We ran DD-RSH-CAM with spin-orbit coupling on cinnabar (HgS) and found that its theoretical bandgap energy is 2.37 eV. As measured, HgS (P3221) has a band gap of 2.03 eV (α (cinnabar), 298 K, direct). We ran r²SCAN+rVV10 on CsAuBr3 in I4/mcm and found that its magnetic moment per atom is 0.00 μB per atom.